Nb (Im-3m), free-standing 1.15 nm thick (111) film, 12 atomic layers
functional: RPBE on rescaled r2SCAN geometries
remark: functionals differ widely on its moments
density of states at the Fermi level: 1.14 states/(eV atom)

Al(Me-amd)(CH3)(ads) → Al(CH3)(ads) + Me-amd(ads) on NiAl(110) (Al/Ni-terminated), Me-amd: N,N'-dimethylacetamidinate
functional: r2SCAN+rVV10//rev-vdW-DF2
remark: this method puts whole depositions too far uphill
ΔE_rxn (species adsorbed separately): 0.36 eV

BN (F-43m), interstitial tantalum
functional: DD-RSH-CAM
remark: a lower state may be missing; a further charge may be stable; this method missed its lab check
lowest value of q among the stable charge states: -1 e

Cr(CO) + CO dissociation channel of the isolated Cr(CO)2 molecule
functional: ωB97M-V//ωB97X-D3(BJ)
remark: not checked against measurements; spin-contaminated
BDE(0 K): 0.45 eV

fluorite-type CoSi2 (Fm-3m), Ga on Si's site
functional: r²SCAN
remark: not checked against measurements
diagonal component of the isotropic elastic dipole tensor, P11 = P22 = P33 (positive for lattice expansion): 4.1 eV

W (Im-3m), B atoms randomly occupying interstitial sites, c = 6.0/100 per lattice site
functional: GGA-PBEsol
root-mean-square displacement of atoms from their ideal lattice positions: 0.16 Å
largest principal strain against the perfect crystal at equal volume (in any cell, uncertain by up to 2 points): 1.0 %
average interstitial–W coordination number: 6

free-standing 2H-MoTe2 monolayer with an Mo interstitial inside the layer
functional: HSE
remark: such values missed their lab check
(0/-1) defect level above the top of the valence band: 1.23 eV
(0/-1) defect level below the bottom of the conduction band: 0.34 eV
absolute (0/-1) transition level (vacuum level = 0): -3.98 eV

gas-phase dissociation Fe(CO)4(CNMe)⁻ (in loosely held pieces) → Fe(CO)4⁻ + CNMe, CNMe: methyl isocyanide
functional: ωB97M-V//ωB97X-D3(BJ)
remark: not checked against measurements; the double hybrid and the other functionals disagree
energy of dissociation at 0 K: 0.42 eV

a free-standing (100) film of 6 cation layers cut from monoclinic (P21/c) Hf0.5Zr0.5O2, Hf and Zr in alternate planes, with 1 HF taken up on each face per 27 Å² cell
functional: HSE06 on r2SCAN+rVV10 geometries
remark: not checked against measurements; sensitive to the arrangement of H
abs(E_vac(top face) − E_vac(bottom face)): 0.00 eV
change in ionization potential relative to the bare film (from the bulk VBM, averaged over both surfaces): 0.51 eV

otherwise H-covered Si(001)-2×1, reaction Si2Cl6(g) → Si2Cl5* + Cl* (dissociative adsorption) at the two atoms of one dimer (bare Si and bare Si), 2.36 nm² cell
functional: transition-state theory on r2SCAN+rVV10
remark: this method missed its lab check on barriers
log10 of the barrier-crossing rate in s⁻¹ per vacant site from the gas phase at 400 °C and 1 Torr: 1.3
log10 of the barrier-crossing rate in s⁻¹ per vacant site from the gas phase at 600 °C and 1 Torr: 1.0
log10 of the barrier-crossing rate in s⁻¹ per vacant site from the gas phase at 800 °C and 1 Torr: 0.9
log10 of the barrier-crossing rate in s⁻¹ per vacant site from the gas phase at 1000 °C and 1 Torr: 0.8
lg(k/s⁻¹) for passage over the barrier from the adsorbed state at 400 °C: 10.3
lg(k/s⁻¹) for passage over the barrier from the adsorbed state at 600 °C: 10.7

wurtzite GaN containing 33.3 at.% yttrium relative to total cations, stress-free, Ga32Y16N48 SQS supercell, one configuration
functional: r2SCAN+rVV10
Ga effective coordination number: 3.9
mean bond length at Ga sites: 1.973 Å
Y effective coordination number: 4.0
mean bond length at Y sites: 2.232 Å
N effective coordination number: 3.6
mean bond length at N sites: 2.021 Å

pre-reactive complex for gas-phase ligand exchange between GeCl4 and Al(C2H5)3 to form GeCl3CH2CH3 and Al(C2H5)2Cl, singlet state
functional: PW6B95-D3(BJ)//ωB97X-D3(BJ)
remark: not checked against measurements
298 K enthalpy referenced to the isolated reactants: -27.8 kJ/mol

a-InGaZnO4, O atom (bonded to 3 Ga and 1 Zn; 2.93 Å from the defect) at an O vacancy (charge +2; the missing O was bonded to 1 In, 1 Ga and 2 Zn; nearest metals Ga at 2.0 Å, Zn at 2.1 Å, Zn at 2.2 Å, In at 2.4 Å and Ga at 3.5 Å)
functional: r²SCAN
remark: not checked against measurements; a learned potential made the glass; without the cell's charged background, about 0.2 eV higher per unit of positive charge; with the core hole its sign may differ
O 1s binding energy shift in the initial-state approximation, relative to the O mean in the pristine film: 0.33 eV
defect-induced initial-state shift in the O 1s binding energy of the same atom: 0.10 eV

HF-induced Si–O scission of SiF3-OSi(NH2)3 (SiON cluster model) in water, 3 additional explicit waters, etchant concentration 1 mol/L, associative mechanism, alternative to the lowest-energy path located
functional: ωB97M-V/C-PCM//B3LYP-D4
remark: this method missed its lab check
ΔG‡ at 25 °C (maximum rise in G from the reactants or any prior minimum): 39.1 kJ/mol

gas-phase reaction Hf(N(CH3)2)4 → HfH(N(CH3)2)3 + CH3NCH2
functional: transition-state theory on ωB97M(2)//PBE0-D3(BJ) with Lindemann falloff
remark: the same calculation in ωB97M-V missed its lab check on main-group rates; the saddle lies below the separated products
log10 of the first-order rate constant in s⁻¹ at 300 °C under 100 Pa of N2: -3.3

AcOOH oxidation in aqueous medium of the Si–Ge bond in a cluster mimicking SiGe beneath a native oxide film (Si(OSiH3)2(GeH3)-GeH3), extra explicit H2O: 3, etchant: 1 mol/L, reaction type: multistep oxidation
functional: ωB97M-V/SMD//B3LYP-D4
remark: this method missed its lab check
Gibbs energy change ΔG for forming the prereaction complex from the separated reactants at 25 °C: 24.6 kJ/mol
free energy ΔG of the reaction intermediate referenced to infinitely separated reactants (adduct, 25 °C): 61.3 kJ/mol
Gibbs energy of the second transition state relative to the separated reactants (Ge-O forms, Si-Ge breaks, O-O breaks and 2 H transfers, 25 °C): 79.4 kJ/mol
ΔG(separated reactants → product complex) at 25 °C: -454.2 kJ/mol